DFT results

DFT (r2SCAN) run on ScZrBi [I4/mmm] finished: cell length a = 4.242 Å, unit-cell edge length c = 16.21 Å, D_calc = 7.862 g/cm³, mean nearest-neighbor separation = 3.009 Å, minimum first-shell distance around Bi = 3.013 Å, largest Bi–ligand distance in the first coordination shell = 3.142 Å
BEEF-vdW run on HfNiSi2 [Pmn21] finished: mean density of states in a window of roughly ±0.2 eV centred on E_F = 0.292 states/eV per atom
hybrid DFT (HSE06) run on half-Heusler TiNiGe [F-43m] finished: calculated smallest valence-to-conduction band gap at the same k-point = 1.856 eV, hole effective mass m_h* harmonically averaged over directions = 0.717 m_e
DD-r²SCANH run on rock-salt SrO [Fm-3m], +3% biaxial strain in the (110) plane finished: calculated bandgap energy = 5.8 eV [expt.: unstrained SrO (Fm-3m): band gap 5.8 eV]